First-principles data

Q: What does ωB97X-D3(BJ) give for gaseous Pd(OH)(dmap) (name: (1-dimethylamino-2-propoxo)(hydroxo)palladium)?
A: The Pd-O distance (center to ligand) is 1.955 Å, the Pd-N distance is 2.023 Å, the smallest N-Pd-O angle is 86 degrees, the largest N-Pd-O angle is 98 degrees and the O-Pd-O angle is 175 degrees.